Simulation summary

According to DFT (r2SCAN), the Ti_Rh + H_i defect complex in rhodium (Rh) (space group Fm-3m) (108-atom host supercell) (remark: not checked against measurements; only an order of magnitude, with no vibrational entropy) has a log₁₀ K_pair at 100 °C (dilute-limit equilibrium ratio of pair concentration to the product of isolated-solute concentrations, all per host atom) of 1.9 and a log₁₀ K_pair at 400 °C (dilute-limit equilibrium ratio of pair concentration to the product of isolated-solute concentrations, all per host atom) of 1.8.